{"compound": "Ge solute at the (112̄3)[11̄00] symmetrical tilt grain boundary in hcp Ru", "system": "one solute atom per 0.83 nm²", "method": "DFT (PBEsol)", "remark": "the same calculation in r2SCAN missed its lab check", "ΔE_seg for the most stable segregation site, bulk Ru substitutional reference (negative = attractive) [eV]": -1.10}